When the band of the Si-O stretch of OH bonded to Si (mixed with the bend of OH bonded to Si; motion of the slab's own bonds; 6 modes per cell) at the reacting site before the step O-H* + HfCp(NMe2)3 → O-Hf(C5H5)(NMe2)2* + HNMe2 on hydroxylated (101) face of α-cristobalite SiO<sub>2</sub> with 4.9 OH nm⁻² present as single silanols (lateral cell size 1.6 nm²) is calculated with DFT (PBEsol) (remark: such values missed their lab check in r2SCAN+rVV10), the intensity-weighted harmonic frequency ΣI_iω_i/ΣI_i is 906 cm-1.
When the band of the antisymmetric Si-H stretch of SiH3 bonded to Si (4 modes per cell) at the reacting site after the step Si2H6(g) → SiH3* + SiH3* (at two neighbouring top atoms (bare Si and bare Si)) on H/Si(111) (H-capped everywhere but the reacting site) (lateral cell size 1.2 nm²) is calculated with rev-vdW-DF2 (remark: the product may have lower forms), the intensity-weighted harmonic frequency ΣI_iω_i/ΣI_i is 2143 cm-1.
We ran r2SCAN+rVV10 on the band of the C-H stretch of CH3 bonded to C (the higher in wavenumber of 2 such; one mode per cell) at the reacting site after the step O-H* + AlEt3 → O-AlEt2* + C2H6 on hydroxylated m-HfO<sub>2</sub>(-111) surface (OH coverage: 2.3 nm⁻² terminal, 2.3 nm⁻² bridging) (lateral cell size 1.3 nm²) (remark: such values missed their lab check in r2SCAN+rVV10; the product may have lower forms) and found that its harmonic vibrational wavenumber ν̃ is 3027 cm-1, its anharmonic frequency (Morse estimate) is 2894 cm-1 and its harmonic freq. (deuterated, H → D) is 2224 cm-1.
We ran HSE06-D3(BJ) on the band of the rock of NH2 bonded to Si (mixed with the bend of CH bonded to two C and Ru; 2 modes per cell) at the reacting site after the step N-H* + RuCp2 → N-Ru(C5H5)* + CpH on β-Si<sub>3</sub>N<sub>4</sub>(0001) (NH<sub>2</sub>: 6.0 nm⁻², NH: 6.0 nm⁻²) (lateral cell size 1.5 nm²) (remark: such values missed their lab check in r2SCAN+rVV10; the product may have lower forms) and found that its intensity-weighted harmonic frequency ΣI_iω_i/ΣI_i is 923 cm-1.